Formula; Space group; System; Method; Result
Ba5P4; Pnma; -; DD-r2SCANH with spin-orbit coupling; calculated energy gap 1.74 eV
BiOS; I4/mmm; -; r2SCAN+D4; E_f -0.91 eV per atom
LaCuTeSe; P21/c; (111) surface; r2SCAN+rVV10; E_surf 0.72 J/m^2
ScHfOs2; Fm-3m; -; r2SCAN; magnetic moment 0.00 μB per atom
Co2NiGe2; Pmma; -; r2SCAN; "shear modulus G 98 GPa; Young modulus 251 GPa"
β-MgMoO4; -; (110) facet; r2SCAN; energy of adsorption E_ad of H bound to an anion 0.69 eV
BaDy2NiO5; Immm; -; r2SCAN+U; "crystal density 8.13 g cm⁻³; energy relative to competing phases 6 meV/atom"
Hf2RuAl3; P63/mmc; (10-10) surface; RPBE; RPBE adsorption energy of H -0.877 eV
Hf5ZrN6; C2/m; -; HSE06; calculated energy gap 0.00 eV
ordered Sb2Se2.25S0.75; P-1; vanadium dopant on a Sb site; the study of a defect (r2SCAN+rVV10, along one configuration coordinate); "defect luminescence FWHM at room temperature 0.38 eV; HR factor of the defect 14.4"
ZnInAlO4; Cmcm; -; QSGW with the vertex; "bandgap E_g (QSGW + vertex) 5.02 eV; vertex-corrected QSGW direct band gap 5.20 eV"
Ca3As4; Fdd2; -; r2SCAN+rVV10; "crystal density 4.08 g cm⁻³; energy relative to competing phases 3 meV/atom; E_coh per atom 3.82 eV per atom"